Simulation summary

crystal  case  functional  remark  result
α-cristobalite SiO2(101) with 4.9 single silanols per nm²  bis(ethylcyclopentadienyl)ruthenium adsorbed on a full inhibitor layer of (dimethylamino)trimethylsilane (bound by SiMe3(NMe2) + H* → SiC3H9* + C2H7N; 2.5 per nm²), 1.63 nm² cell, gas at 10 Pa  transition-state theory on r2SCAN+rVV10  not checked against measurements; with estimated vibrations  log10(θ) at adsorption-desorption equilibrium for the intact molecule, 250 °C, reactions ignored -9.1
clean W(110) surface  isopropoxodimethylaluminium adsorbed on a full inhibitor layer of (dimethylamino)trimethylsilane (bound by SiMe3(NMe2) → SiC5H14N* + ½ H2; 2.0 per nm²), in-plane cell area 1.48 nm², pressure of the gas 10 Pa  transition-state theory on rev-vdW-DF2//r2SCAN+rVV10  not checked against measurements; with estimated vibrations  log10(θ) at adsorption-desorption equilibrium for the intact molecule, 250 °C, reactions ignored -9.7
amorphous Si3N4 with 4.3 NH2 and 4.3 NH per nm²  RuO4 adsorbed on a full inhibitor layer of butyltrihydroxysilane (bound by Si(nBu)(OH)3 + NH2* → SiC4H11O3* + NH3; 3.4 per nm²), less one molecule per cell,, 1.16 nm² cell, gas at 10 Pa  transition-state theory on optB88-vdW//r2SCAN+rVV10  not checked against measurements; one patch of a glass that a learned potential made; the reference layer relaxed to a lower form; the slab has a lower form; with estimated vibrations  log10(θ) at adsorption-desorption equilibrium for the intact molecule, 250 °C, reactions ignored -3.1
bare TiN(100)  bis(ethylcyclopentadienyl)ruthenium adsorbed on a full inhibitor layer of trichloro(propyl)silane (bound by Si(nPr)Cl3 → SiC3H7Cl2* + Cl*; 1.7 per nm²), 1.78 nm² cell, gas at 10 Pa  transition-state theory on r2SCAN+rVV10  not checked against measurements; with estimated vibrations  log10(θ) at adsorption-desorption equilibrium for the intact molecule, 250 °C, reactions ignored -6.7
amorphous HfO2 with 6.7 OH per nm²  HfCl4 adsorbed on a full inhibitor layer of HCOOH (bound by HCOOH + OH* → CHO2* + H2O; 6.7 per nm²), less one molecule per cell,, 1.19 nm² cell, gas at 10 Pa  transition-state theory on r2SCAN+rVV10  not checked against measurements; one patch of a glass that a learned potential made; with estimated vibrations  log10(θ) at adsorption-desorption equilibrium for the intact molecule, 250 °C, reactions ignored -1.5
clean Ru(0001) surface  (cyclopentadienyl)tris(dimethylamido)hafnium adsorbed on a full inhibitor layer of hexanethiol (bound by HexSH → C6H13S* + ½ H2; 5.7 per nm²), in-plane cell area 1.57 nm², pressure of the gas 10 Pa  transition-state theory on optB88-vdW//r2SCAN+rVV10  not checked against measurements; with estimated vibrations  log10(θ) at adsorption-desorption equilibrium for the intact molecule, 250 °C, reactions ignored -9.9
clean Cu(111) surface  HfCl4 adsorbed on a full inhibitor layer of pyrrole (bound by pyrrole → C4H4N* + ½ H2; 4.0 per nm²), in-plane cell area 1.48 nm², pressure of the gas 10 Pa  transition-state theory on optB88-vdW//r2SCAN+rVV10  not checked against measurements; the inhibitors move aside, over an unknown barrier; with estimated vibrations  log10(θ) at adsorption-desorption equilibrium for the intact molecule, 250 °C, reactions ignored -2.5
amorphous Al2O3 surface with an OH density of 7.2 nm⁻²  MoO2Cl2 adsorbed on a full inhibitor layer of pyridine (bound by pyridine → pyridine*; 0.9 per nm²), in-plane cell area 1.11 nm², pressure of the gas 10 Pa  transition-state theory on rev-vdW-DF2//r2SCAN+rVV10  not checked against measurements; one patch of a glass that a learned potential made; the slab has a lower form; with estimated vibrations  log10(θ) at adsorption-desorption equilibrium for the intact molecule, 400 °C, reactions ignored -3.1